First-principles data

α-cristobalite SiO2(101) with 4.9 single silanols per nm², loss peak (mostly the O-H stretch of weakly hydrogen-bonded OH bonded to Si; the lower in wavenumber of 2 such) in the infrared difference spectrum (after less before, reacting groups only, field normal to the surface, 20 cm-1 line width) of the step O-MoOCl3* + H → O-MoOCl2* + HCl (earlier: MoOCl4 binds at O-H and loses Cl as HCl), 1.6 nm² cell / r2SCAN+rVV10 (remark: such values missed their lab check in r2SCAN+rVV10; the product may have lower forms) / harmonic wavenumber 3751 cm-1